DFT results

With one-shot HSE06 on r²SCAN+rVV10 orbitals and geometries, we obtain for a freestanding Hf$_{0.5}$Zr$_{0.5}$O$_{2}$ membrane with (010) faces and 6 cation layers, derived from the antipolar orthorhombic Pbca polymorph (Miller indices referred to a 10.0 × 5.2 × 5.1 Å cell, alternating Hf and Zr planes, 2 O replaced by NH per 51 Å² cell on each surface) (remark: not checked against measurements; sensitive to the arrangement of H; the k-mesh can miss a band edge) an electron affinity E$_{ea}$ of the termination with the higher vacuum energy, using the bulk conduction band edge of 2.94 eV and an electron affinity from the bulk CBM at the surface with the lower vacuum level of 2.78 eV.

Calculations on the reaction RuCl4* → RuCl3* + Cl* on Ru/Si-terminated CsCl-type RuSi(110) precovered with 12.3 H per nm² (supercell area of 0.97 nm²) with harmonic transition-state theory on RPBE//rev-vdW-DF2 (remark: the saddle has no imaginary mode on a rigid slab; the layer rearranges into a higher form than its reference, and a lower one may exist; may be too fast, as any rise to the separated fragments isn't counted) yield a common logarithm of the reaction probability per surface collision from the gas phase at 300 °C, layer blocking not included of -7.3.

With PBE0-D3(BJ)//ωB97X-D3(BJ), we obtain for the product complex of the gas-phase ligand exchange VOCl3 + AlI3 → VOCl2I + AlClI2 (singlet) (remark: not checked against measurements) a relative enthalpy at 298 K (vs. separated reactants) of -79.7 kJ/mol.

Calculations on Zn on Ga's site next to a vacancy of Ga in wurtzite GaN in P63mc (net spin 2 μB at charge -2 and 1 μB at charge -3, in a metastable form at charge -3) with HISS (remark: the pair isn't bound at some charges; such values missed their lab check) yield a lattice relaxation energy in charge state -2, starting from the relaxed structure of charge state -3 of 0.70 eV, a S (q = -2, from the q = -3 geometry) of 16, a 1D effective phonon energy ħΩ, charge -2, -2/-3 CCD of 39 meV, a lattice relaxation energy in charge state -3, starting from the relaxed structure of charge state -2 of 0.74 eV, a S (q = -3, from the q = -2 geometry) of 16 and a 1D effective phonon energy ħΩ, charge -3, -2/-3 CCD of 42 meV.